DFT results

compound, space group, system, method, result
Ag2CuVTe4, P-42m, -, PBEsol, elastic constant C13 15.60 GPa; elastic constant C33 47.97 GPa; elastic constant C44 11.05 GPa; Poisson's ratio (Hill average) 0.299; longitudinal speed of sound in a polycrystal 2.579 km/s; transverse speed of sound in a polycrystal 1.380 km/s
RbI2, I4/mmm, -, r2SCAN+D3(BJ)-ATM+SOC, calculated smallest direct gap 1.535 eV
CaCs2H2F2, "I4/mmm, #139", at 4 gigapascals, LDA, mean electronic relative permittivity 3.093; long-wavelength refractive index (mean over directions) 1.759; birefringence (extraordinary less ordinary index) -0.017
InAl5GaP4Sb3, Cm, -, r2SCAN, volume 24.6 Å³ per atom
indium cadmium gallium fluoride InCdGaF6, "P312, #149", +1.2% (0001) biaxial strain, r2SCAN, static dielectric constant 11.7
InGa2Al3As4BiSb, "Cm, #8", -, HSE06, electron effective mass 0.08 electron masses
Zr2As, P4/nmm, -, LDA, volume 18.8 Å³ per atom
ordered HgBr1.5I0.5, "Cm, #8", at 0.5 gigapascals, BEEF-vdW, volume 38.6 Å³ per atom